We ran r2SCAN on CdSbP [C2] and found that its mean atomic volume is 26.9 Å3/atom.